DFT results

Q: What does r2SCAN+rVV10 give for tetragonal CsTl(SeH)2 (space group I4/m, tetragonal)?
A: The band center ε_1s − E_VBM of occupied H states is -4.20 eV, the per-atom electron population of the occupied Se(4p) states is 4.7 and the band center ε_4p − E_VBM of occupied Se states is -1.53 eV.

Task: estimate the r²SCAN result for rhombohedral La6TcO12 (space group R-3, rhombohedral).
Answer: magnetic moment 0.05 Bohr magnetons per atom

Task: estimate the r2SCAN+rVV10 result for C2H12N2O16S3U2 (space group P1).
Answer: per-atom electron population of the occupied N(2p) states 4.1, band center ε_2p − E_VBM of occupied N states -6.67 eV, per-atom electron population of the occupied H(1s) states 0.6, band center ε_1s − E_VBM of occupied H states -5.75 eV, per-atom electron population of the occupied U(6d) states 1.7 and band center ε_6d − E_VBM of occupied U states -3.69 eV

Task: estimate the r²SCAN result for orthorhombic V6ZnAl (space group Amm2, orthorhombic).
Answer: 3d-projected local density of states at the Fermi level per eV per vanadium atom 0.78, 3d-projected local density of states at the Fermi level per eV per zinc atom 0.029 and 3p-projected local density of states at the Fermi level per eV per aluminum atom 0.26